DFT results

Formula & Case & Functional & Remark & Result \\
\hline
BAs (F-43m) with Te on 6.25% of the As sites (2.3×10²¹ cm⁻³) & periodic array of neutral dopants, at the undoped r2SCAN lattice, no spin-orbit coupling & TASK on r2SCAN geometries & the same calculation in HSE06 missed its lab check & rigid-band conductivity effective mass of the pure host at the same free-electron density 0.388 m0; rigid-band unscreened plasma energy of the pristine host at equal electron density 2.85 eV \\
bulk AlP (F-43m) in which 1.56% of the phosphorus sites are occupied by tellurium (impurity density 3.8×10²⁰ cm⁻³) & periodic array of neutral dopants, at the undoped r2SCAN lattice, no spin-orbit coupling & HSE06 on r2SCAN geometries & this method missed its lab check & rigid-band conductivity effective mass of the pure host at the same free-electron density 0.375 m0; rigid-band unscreened plasma energy of the pristine host at equal electron density 1.18 eV \\
zinc-doped InAlP₂ (P-4m2) with [Zn_In] = 1.4×10²¹ cm⁻³ (12.5% of that sublattice) & ordered alloy, periodic array of neutral dopants, at the undoped r2SCAN lattice, no spin-orbit coupling & TASK on r2SCAN geometries & the same calculation in HSE06 missed its lab check & optical hole mass with EF shifted rigidly in the undoped host bands to give the same hole count 0.676 m0; unscreened plasma energy of the undoped host in the rigid-band approximation at the same hole concentration 1.67 eV \\
BAs (F-43m) with 3.12% of the B atoms replaced by Si (1.1×10²¹ cm⁻³) & periodic array of neutral dopants, at the undoped r2SCAN lattice, no spin-orbit coupling & r²SCAN & the same calculation in HSE06 missed its lab check & rigid-band conductivity effective mass of the pure host at the same free-electron density 0.373 m0; rigid-band unscreened plasma energy of the pristine host at equal electron density 2.06 eV \\
P-4m2 phase of InAlP₂ with zinc substituted for 6.25% of its indium atoms (6.8×10²⁰ dopants per cm³) & ordered alloy, periodic array of neutral dopants, at the undoped r2SCAN lattice, no spin-orbit coupling & TASK on r2SCAN geometries & the same calculation in HSE06 missed its lab check & optical hole mass with EF shifted rigidly in the undoped host bands to give the same hole count 0.646 m0; unscreened plasma energy of the undoped host in the rigid-band approximation at the same hole concentration 1.21 eV \\
4H-SiC (P63mc) at a substitutional Sb doping level of 3.8×10²⁰/cm³ (0.781% of C lattice sites) & periodic array of neutral dopants, site beside 4 Si (hexagonal), at the undoped r2SCAN lattice, site symmetry 3m, no spin-orbit coupling & r²SCAN & the same calculation in HSE06 missed its lab check; another form is close in energy, and other methods may prefer it & rigid-band conductivity effective mass of the pure host at the same free-electron density 0.407 m0; rigid-band unscreened plasma energy of the pristine host at equal electron density 1.13 eV \\
bulk AlAs (F-43m) in which 1.56% of the arsenic sites are occupied by sulfur (impurity density 3.4×10²⁰ cm⁻³) & periodic array of neutral dopants, at the undoped r2SCAN lattice, no spin-orbit coupling & r²SCAN & the same calculation in HSE06 missed its lab check & rigid-band conductivity effective mass of the pure host at the same free-electron density 0.376 m0; rigid-band unscreened plasma energy of the pristine host at equal electron density 1.12 eV \\
bulk GaP (F-43m) in which 3.12% of the gallium sites are occupied by zinc (impurity density 7.7×10²⁰ cm⁻³) & periodic array of neutral dopants, at the undoped r2SCAN lattice, no spin-orbit coupling & HSE06 on r2SCAN geometries & this method missed its lab check & optical hole mass with EF shifted rigidly in the undoped host bands to give the same hole count 0.451 m0; unscreened plasma energy of the undoped host in the rigid-band approximation at the same hole concentration 1.54 eV \\
2H-MoS2 (P63/mmc) with Re on 4.17% of the Mo sites (7.7×10²⁰ cm⁻³) & bulk layered crystal, periodic array of neutral dopants, at the undoped r2SCAN+rVV10 lattice, no spin-orbit coupling & TASK on r2SCAN+rVV10 geometries & the same calculation in HSE06 missed its lab check; the sampled k-points may miss some valleys & optical effective mass for the same electron doping modelled by a uniform neutralising background instead of dopants 0.747 m0; bare plasma energy of the jellium-doped host at the same electron density 1.19 eV \\